Simulation summary

| formula | system | functional | remark | harmonic wavenumber (intensity-weighted mean) [cm-1] | harmonic wavenumber with D in place of H [cm-1] |
|---|---|---|---|---|---|
| hydroxylated (101) face of α-cristobalite SiO2 with 4.9 OH nm⁻² present as single silanols | band of the Si-O stretch of OH bonded to Si (mixed with the bend of OH bonded to Si; motion of the slab's own bonds; 6 modes per cell) at the reacting site before the step O-H* + HfCp(NMe2)3 → O-Hf(C5H5)(NMe2)2* + HNMe2, supercell cross-section 1.6 nm² | r2SCAN+rVV10 | such values missed their lab check in r2SCAN+rVV10 | 916 | 879 |